First-principles data

PET-OMAD-S (machine-learned potential) gives Mo₃Ru₅ (P6̄m2) an elastic tensor component C44 of 106.4 GPa, a polycrystalline Poisson's ratio ν (Hill average) of 0.337, a longitudinal wave velocity of the polycrystalline aggregate of 6.135 km/s, a polycrystalline transverse sound velocity of 3.043 km/s and an elastic-constant Debye temperature TD of 421.3 K. PET-OMAD-S (machine-learned potential) gives NaGaSnS4 (I-4) an elastic tensor component C44 of 8.99 GPa, a polycrystalline Poisson's ratio ν (Hill average) of 0.336, a longitudinal wave velocity of the polycrystalline aggregate of 3.081 km/s, a polycrystalline transverse sound velocity of 1.532 km/s and an elastic-constant Debye temperature TD of 173.6 K. DFT (PBEsol) predicts that Co7Ge (Fm-3m) has an elastic tensor component C44 of 132.9 GPa, a largest atomic spin magnetic moment of 1.582 Bohr magnetons, a polycrystalline Poisson's ratio ν (Hill average) of 0.328, a longitudinal wave velocity of the polycrystalline aggregate of 6.143 km/s, a polycrystalline transverse sound velocity of 3.108 km/s and an elastic-constant Debye temperature TD of 471.5 K. rVV10 gives SiSbSe3 (R-3) an elastic tensor component C44 of 9.94 GPa, a largest normal-mode wavenumber at the simulation cell's Brillouin-zone center of 509.3 cm-1 and a polycrystalline Poisson's ratio ν (Hill average) of 0.292. PET-MAD-S 1.6 (machine-learned potential) gives Ti₂GaP (R3̄m) an elastic tensor component C44 of 79.29 GPa, a polycrystalline Poisson's ratio ν (Hill average) of 0.331, a longitudinal wave velocity of the polycrystalline aggregate of 6.029 km/s, a polycrystalline transverse sound velocity of 3.033 km/s and an elastic-constant Debye temperature TD of 400.1 K. HSE06 hybrid DFT predicts that V₃Cr (P4/mmm) has an elastic tensor component C44 of -203.6 GPa. PET-MAD-S 1.6 (machine-learned potential) predicts that CdAlPSe (R3m) has an elastic tensor component C44 of 25.23 GPa, a polycrystalline Poisson's ratio ν (Hill average) of 0.303, a longitudinal wave velocity of the polycrystalline aggregate of 4.916 km/s, a polycrystalline transverse sound velocity of 2.615 km/s and an elastic-constant Debye temperature TD of 301.7 K. PET-OMat-S (machine-learned potential) gives Ta₂AuAl (P4/mmm) an elastic tensor component C44 of 109.3 GPa, a polycrystalline Poisson's ratio ν (Hill average) of 0.323, a longitudinal wave velocity of the polycrystalline aggregate of 4.263 km/s, a polycrystalline transverse sound velocity of 2.180 km/s and an elastic-constant Debye temperature TD of 282.0 K. PET-OMAD-S (machine-learned potential) predicts that Sb2AlP2As (P-3m1) has an elastic tensor component C44 of 55.64 GPa, a polycrystalline Poisson's ratio ν (Hill average) of 0.309, a longitudinal wave velocity of the polycrystalline aggregate of 4.877 km/s, a polycrystalline transverse sound velocity of 2.563 km/s and an elastic-constant Debye temperature TD of 312.4 K. SevenNet-0 (machine-learned potential) predicts that BaZn₂SiSn (I4mm) has an elastic tensor component C44 of 12.98 GPa, a polycrystalline Poisson's ratio ν (Hill average) of 0.371, a longitudinal wave velocity of the polycrystalline aggregate of 3.265 km/s, a polycrystalline transverse sound velocity of 1.478 km/s and an elastic-constant Debye temperature TD of 172.3 K. GFN1-xTB (tight binding) gives Ge₂Sn₃ (R3m) an elastic tensor component C44 of 19.63 GPa, a polycrystalline Poisson's ratio ν (Hill average) of 0.435, an empirical-model Hv of 1.284 GPa, a longitudinal wave velocity of the polycrystalline aggregate of 3.626 km/s, a polycrystalline transverse sound velocity of 1.225 km/s and an elastic-constant Debye temperature TD of 134.4 K. DFT (PBEsol) gives VTe₄ (P4/mcc) an elastic tensor component C44 of 7.16 GPa, a polycrystalline Poisson's ratio ν (Hill average) of 0.315, a longitudinal wave velocity of the polycrystalline aggregate of 2.946 km/s, a polycrystalline transverse sound velocity of 1.532 km/s and an elastic-constant Debye temperature TD of 169.9 K. SevenNet-0 (machine-learned potential) gives ZnHfO₃ (R3̄) an elastic tensor component C44 of 24.22 GPa, a polycrystalline Poisson's ratio ν (Hill average) of 0.402, a longitudinal wave velocity of the polycrystalline aggregate of 4.936 km/s, a polycrystalline transverse sound velocity of 2.003 km/s and an elastic-constant Debye temperature TD of 296.0 K. PET-MAD-S 1.6 (machine-learned potential) predicts that Al₈NP₇ (P4̄m2) has an elastic tensor component C44 of 72.79 GPa, a polycrystalline Poisson's ratio ν (Hill average) of 0.246, an empirical-model Hv of 8.401 GPa, a longitudinal wave velocity of the polycrystalline aggregate of 8.212 km/s, a polycrystalline transverse sound velocity of 4.768 km/s and an elastic-constant Debye temperature TD of 590.9 K. PET-OMat-S (machine-learned potential) gives LaCo₂Ga₂B (P4/mmm) an elastic tensor component C44 of 74.85 GPa, a polycrystalline Poisson's ratio ν (Hill average) of 0.266, a longitudinal wave velocity of the polycrystalline aggregate of 5.090 km/s, a polycrystalline transverse sound velocity of 2.875 km/s and an elastic-constant Debye temperature TD of 383.5 K. MACE-MPA-0 (machine-learned potential) gives LuScAl₂O₆ (R3) an elastic tensor component C44 of 96.82 GPa, a largest normal-mode wavenumber at the simulation cell's Brillouin-zone center of 706.8 cm-1, an excess enthalpy over a mechanical mixture of R3 LuSc₃O₆ and R3 LuAl₃O₆ of -13.04 meV atom⁻¹, a polycrystalline Poisson's ratio ν (Hill average) of 0.253, a longitudinal wave velocity of the polycrystalline aggregate of 6.900 km/s and a polycrystalline transverse sound velocity of 3.969 km/s. HISS gives LaFe₂Si (R3̄m) (remark: doubtful) an elastic tensor component C44 of 11.90 GPa, a polycrystalline Poisson's ratio ν (Hill average) of 0.349, a longitudinal wave velocity of the polycrystalline aggregate of 4.380 km/s, a polycrystalline transverse sound velocity of 2.108 km/s and an elastic-constant Debye temperature TD of 258.9 K. SevenNet-l3i5 (machine-learned potential) predicts that Ba₄SbTe₂Cl (I4/mmm) has an elastic tensor component C44 of 5.46 GPa, a polycrystalline Poisson's ratio ν (Hill average) of 0.342, a longitudinal wave velocity of the polycrystalline aggregate of 2.918 km/s, a polycrystalline transverse sound velocity of 1.431 km/s and an elastic-constant Debye temperature TD of 137.1 K. DFT (PBEsol) gives MgCdPb₂P₄ (I4̄) an elastic tensor component C44 of 32.31 GPa, a polycrystalline Poisson's ratio ν (Hill average) of 0.314, a longitudinal wave velocity of the polycrystalline aggregate of 4.018 km/s, a polycrystalline transverse sound velocity of 2.092 km/s and an elastic-constant Debye temperature TD of 234.2 K. DFT (PBEsol) gives CdGaAsSe (R3m) an elastic tensor component C44 of 23.13 GPa, a polycrystalline Poisson's ratio ν (Hill average) of 0.302, a longitudinal wave velocity of the polycrystalline aggregate of 4.133 km/s, a polycrystalline transverse sound velocity of 2.201 km/s and an elastic-constant Debye temperature TD of 249.8 K. SevenNet-l3i5 (machine-learned potential) gives CaZnN (P42/mmc) an elastic tensor component C44 of 31.49 GPa, a polycrystalline Poisson's ratio ν (Hill average) of 0.295, a longitudinal wave velocity of the polycrystalline aggregate of 5.567 km/s, a polycrystalline transverse sound velocity of 3.004 km/s and an elastic-constant Debye temperature TD of 393.6 K. PET-MAD-S 1.6 (machine-learned potential) predicts that ZnSc₂Zr (P4/mmm) has an elastic tensor component C44 of 51.73 GPa, a polycrystalline Poisson's ratio ν (Hill average) of 0.274, a longitudinal wave velocity of the polycrystalline aggregate of 4.839 km/s, a polycrystalline transverse sound velocity of 2.702 km/s and an elastic-constant Debye temperature TD of 322.4 K. HSE06 hybrid DFT gives Ta₂TiIr (Fm3̄m) an elastic tensor component C44 of 64.27 GPa, a polycrystalline Poisson's ratio ν (Hill average) of 0.365, a longitudinal wave velocity of the polycrystalline aggregate of 4.631 km/s, a polycrystalline transverse sound velocity of 2.134 km/s and an elastic-constant Debye temperature TD of 283.6 K. DFT (PBEsol) predicts that KCdSbBr₆ (P312) has an elastic tensor component C44 of 5.07 GPa, a largest normal-mode wavenumber at the simulation cell's Brillouin-zone center of 175.8 cm-1, a polycrystalline Poisson's ratio ν (Hill average) of 0.331, a longitudinal wave velocity of the polycrystalline aggregate of 2.184 km/s, a polycrystalline transverse sound velocity of 1.098 km/s and an elastic-constant Debye temperature TD of 111.9 K. PET-MAD-S 1.6 (machine-learned potential) predicts that LaYAgMg (P4mm) (remark: doubtful: it relaxed to a cell whose proportions differ from the given one's by over 8%) has an elastic tensor component C44 of 26.47 GPa, a polycrystalline Poisson's ratio ν (Hill average) of 0.323, a longitudinal wave velocity of the polycrystalline aggregate of 3.534 km/s, a polycrystalline transverse sound velocity of 1.806 km/s and an elastic-constant Debye temperature TD of 199.7 K. DFT-LDA gives TaVNi2Al2 (P-4m2) an elastic tensor component C44 of 80.05 GPa, a polycrystalline Poisson's ratio ν (Hill average) of 0.288, a longitudinal wave velocity of the polycrystalline aggregate of 6.091 km/s, a polycrystalline transverse sound velocity of 3.325 km/s and an elastic-constant Debye temperature TD of 453.4 K. HSE06 hybrid DFT predicts that InGa₅P₃Sb₃ (P3m1) has an elastic tensor component C44 of 33.34 GPa, a polycrystalline Poisson's ratio ν (Hill average) of 0.252, an empirical-model Hv of 5.568 GPa, a longitudinal wave velocity of the polycrystalline aggregate of 4.709 km/s, a polycrystalline transverse sound velocity of 2.713 km/s and an elastic-constant Debye temperature TD of 304.9 K. PET-MAD-S 1.6 (machine-learned potential) gives MgPb₃S₃Se (R3m) an elastic tensor component C44 of 40.23 GPa, a polycrystalline Poisson's ratio ν (Hill average) of 0.294, a longitudinal wave velocity of the polycrystalline aggregate of 3.739 km/s, a polycrystalline transverse sound velocity of 2.020 km/s and an elastic-constant Debye temperature TD of 229.4 K. DFT (PBEsol) gives MgRuCuSn (F4̄3m) an elastic tensor component C44 of 81.62 GPa, a direction-averaged ωp of 5.834 eV, a direction-averaged ρλ of 9.678 10⁻¹⁶ Ω m² and a polycrystalline Poisson's ratio ν (Hill average) of 0.383. PET-MAD-S 1.6 (machine-learned potential) predicts that ZrCu₅P (P4/mmm) has an elastic tensor component C44 of 7.94 GPa, a polycrystalline Poisson's ratio ν (Hill average) of 0.428, a longitudinal wave velocity of the polycrystalline aggregate of 4.406 km/s, a polycrystalline transverse sound velocity of 1.560 km/s and an elastic-constant Debye temperature TD of 217.8 K. PET-MAD-S 1.6 (machine-learned potential) predicts that Ta₃In (P4/mmm) has an elastic tensor component C44 of 76.88 GPa, a polycrystalline Poisson's ratio ν (Hill average) of 0.314, a longitudinal wave velocity of the polycrystalline aggregate of 3.914 km/s, a polycrystalline transverse sound velocity of 2.039 km/s and an elastic-constant Debye temperature TD of 256.1 K. SevenNet-0 (machine-learned potential) gives InSnO₂ (R3̄m) an elastic tensor component C44 of 15.96 GPa, a polycrystalline Poisson's ratio ν (Hill average) of 0.364, a longitudinal wave velocity of the polycrystalline aggregate of 4.630 km/s, a polycrystalline transverse sound velocity of 2.143 km/s and an elastic-constant Debye temperature TD of 282.2 K.